Task: estimate the DFT-HSE06 result for Fe₂LiF₆ (P321).
Answer: calculated band gap 1.69 eV